Q: What does PW6B95-D3(BJ)//ωB97X-D3(BJ) give for the gas-phase ligand exchange Ir(acac)(cod) + AlCl3 → Ir(cod)Cl + Al(acac)Cl2 (acac: acetylacetonate, cod: 1,5-cyclooctadiene) (remark: not checked against measurements; a lower saddle may exist)?
A: The enthalpy change at 298 K from the separated reactants to the singlet activated complex of step 1 of 2 is -23.3 kJ/mol.

Q: What does r²SCAN+rVV10 give for wurtzite ZnO alloyed with Cd at 8.33% of the cation sites ((0001) thin film, -2% epitaxial strain, one Zn$_{44}$Cd$_4$O$_{48}$ SQS supercell, lowest unconstrained path found for ferroelectric switching of 48 f.u.)?
A: The average volume per cation in the transition-state structure is 24.14 Å3, the (c/a)_TS is 1.715 and the theoretical E$_g$ (at the transition state) is 0.97 eV.